DFT results

Crystal & Symmetry & Method & Result \\
\hline
orthorhombic Ag1 Cu1 La4 Mg6 & Fmm2, no. 42 & DFT (r2SCAN) & length of lattice vector a 6.870 Å; lattice constant b 10.36 Å; c-axis length 17.95 Å; density ρ 4.537 g/cc; mean nearest-neighbor separation 3.068 Å \\
tetragonal Hf1 In1 Nb1 & I4mm, no. 107 & DFT (r2SCAN) & length of lattice vector a 3.565 Å; c-axis length 9.642 Å; density ρ 10.47 g/cc; mean nearest-neighbor separation 2.959 Å \\